Benchmark for hexagonal Rb3Bi (P63/mmc)

Lattice constant a. Calculations give 8.399 Å with DFT (r2SCAN). Measurements give 6.42 Å (Na3As type, low-temperature phase, below 503 K).

Lattice constant c. Calculations give 6.483 Å with DFT (r2SCAN). In the lab it is 11.46 Å (Na3As type).